{"compound": "Zr4N4BrClI2", "space_group": "Fmm2", "method": "BEEF-vdW", "remark": "doubtful: it includes the strain energy of another functional's geometry", "excess enthalpy over a mechanical mixture of Pmm2 Zr2N2BrI and Pmm2 Zr2N2ClI [meV/atom]": -0.251}